Simulation summary

At the r²SCAN+rVV10 level, PbSe3 (Pnma) shows an electrons per atom (filled shells, Pb 6s) of 1.9, a band centre from the Fermi level (filled shells, Pb 6s) of -8.09 eV, an electrons per atom (filled shells, Pb 6p) of 1.6, an electrons per atom (filled shells, Se 4p) of 4.2 and a band centre from the Fermi level (filled shells, Se 4p) of -3.55 eV.
At the DFT (r2SCAN) level, Ba2ZnRuO6 (Fm-3m, cubic) shows a states at the Fermi level of 0.65 per eV per atom.